Formula; Case; Functional; Remark; Result
reaction Ru(EtCp)(dmpd)* → Ru(cyclo[C(CHCH3)CHCHCHCH])(dmpd)* + H* on Ru(0001) precovered with 5.0 H per nm²; 1.59 nm² cell, dmpd: 2,4-dimethylpentadienyl; r2SCAN+rVV10//rev-vdW-DF2; "the same calculation in rev-vdW-DF2 missed its lab check on clean surfaces' barriers; the search may have missed a lower arrangement of the layer; any barrier to entering the layer is left out"; energy of the activated complex relative to the reactant in the gas phase -1.53 eV
the reaction MoOCl4* → MoCl4* + O* on Mo(321) precovered with 10.8 H per nm²; 1.11 nm² cell; RPBE//rev-vdW-DF2; "the barrier may be too high, as the path starts above the reactants' lowest state; the layer rearranges into a higher form than its reference, and a lower one may exist; further bonds break past the saddle"; energy of the activated complex relative to the reactant in the gas phase -2.26 eV
the reaction RhCl(CO)2* → RhCl(CO)* + CO* on Rh(111) precovered with 7.9 CO per nm²; 1.01 nm² cell; RPBE//rev-vdW-DF2; any barrier to entering the layer is left out; energy of the activated complex relative to the reactant in the gas phase 0.45 eV
reaction Ti(CH3)2Cp2* → Ti(CH3)Cp2* + CH3* on Si-terminated C54-TiSi2(111) precovered with 8.8 Si per nm²; 1.82 nm² cell; rev-vdW-DF2; "this method missed its lab check on clean surfaces' barriers; the search may have missed a lower arrangement of the layer"; "energy of the activated complex relative to the reactant in the gas phase -0.67 eV; change in transition-state energy from the clean surface, with both energies relative to the gas -0.13 eV"
formation of cyclo[CH2CH2CH2CH2CH2CH]* and H* from cyclo[CH2CH2CH2CH2CH2CH2]* on the Ir(111) facet; -; RPBE//rev-vdW-DF2; -; energy of the activated complex relative to the reactant in the gas phase 1.25 eV
the reaction SiCl3OC(CH3)(CHC(CH3)(O))* → acac* + SiCl3* on Ru/Si-terminated CsCl-type RuSi(110); acac: acetylacetonate; RPBE//rev-vdW-DF2; DFT didn't follow the whole path; energy of the activated complex relative to the reactant in the gas phase 1.95 eV
reaction I2* → 2 I* on Al-terminated θ-CuAl2(001); -; RPBE//rev-vdW-DF2; "the path may rise further; only an estimate, as no saddle converged; a reactant or product has no intact minimum"; energy of the activated complex relative to the reactant in the gas phase -1.27 eV
SiF3N(CH3)2* dissociation to N(CH3)2* and SiF3* on the silicon-terminated hexagonal MoSi2(10-11) surface; -; RPBE//rev-vdW-DF2; the saddle is mainly another motion than the bond's breaking; energy of the activated complex relative to the reactant in the gas phase 1.07 eV